[r2SCAN on r2SCAN+rVV10 geometries] NH₂- and NH-covered beta-phase Si₃N₄(0001) (6.0 and 6.0 per nm², respectively), N atom (in Cl4H5HfN3Ta; bonded to 2 H, Ta and Hf) of the adsorbed product of the step Hf-N-H* + TaCl5 → Hf-N-TaCl4* + HCl (earlier: HfCl4 binds at N-H and loses Cl as HCl, then NH3 replaces the grafted group's Cl with NH2, releasing HCl (three times)), surface coverage 0.67 nm⁻² (remark: the product may have lower forms): ground-state q_Bader(N) = -1.43 e, final-state partial charge on N from Bader analysis, including the charge of the core hole = -1.31 e, Bader electrons gained by the adsorbate upon core-hole creation (overestimates the charge transfer) = 0.19